Q: What does HSE06 give for interstitial O near the interface of amorphous Al2O3 on amorphous InGa3Zn2O8 (0.8 Å into the amorphous InGa3Zn2O8 from interface 1, bonded to 1 O + 1 Zn at charge +1, bonded to 1 Al + 1 Ga + 1 Zn at charge -2) (remark: one site in one model; this method missed its lab check)?
A: The A_iso(17O) of the atom with the highest spin population, q = +1 is -47.7 MHz.